Calculated properties

When Ta5Nb3AlGaGe2 (P1, triclinic) is calculated with DFT-r2SCAN, the mean distance from Nb to its 15 nearest neighbours is 3.070 Å.